Computed values

At the HSE06 (relaxed in HSE06) level, an O vacancy binding two H atoms in a-Ga2O3 (no. of sampled sites that can trap electrons: 8, Fermi level position: CBM) (remark: a learned potential made the glass; not checked against measurements) shows a sites stable in the 0 charge state, as a share of all sites of 100 %.
At the HISS level, an O vacancy holding two H in amorphous Ga-Zn oxide (Ga:Zn = 1:2) (no. of sampled sites that can trap electrons: 7, Fermi level position: CBM) (remark: a learned potential made the glass; not checked against measurements) shows a sites stable in the 0 charge state, as a share of all sites of 86 % and a sites stable in the +2 charge state, as a share of all sites of 14 %.
According to DD-PBE0, an O vacancy holding two H in amorphous Ga-Zn oxide (Ga:Zn = 5:1) (no. of sampled sites that can trap electrons: 8, Fermi level position: CBM) (remark: a learned potential made the glass; not checked against measurements) has a sites stable in the 0 charge state, as a share of all sites of 100 %.
According to HISS, an O vacancy in amorphous In-Ga-Zn oxide (In:Ga:Zn = 1:4:1) (32 sampled sites that can trap electrons, Fermi level at the conduction band minimum) (remark: a learned potential made the glass; not checked against measurements) has a sites stable in the 0 charge state, as a share of all sites of 88 % and a sites stable in the +2 charge state, as a share of all sites of 12 %.